Crystal	Symmetry	Case	Theory	Remark	Work function [eV]
Ba2As	I4/mmm	(100) surface, 9.8 Å film	optB88-vdW	-	2.32
Fe4Pd4Ni5	-	(100) film, about 9 Å thick (on the ordered crystal's own axes), with Mn for the outermost Fe	HSE06 hybrid DFT	doubtful: the cells may be in different spin or electronic states, so their differences needn't come from the stated change	4.20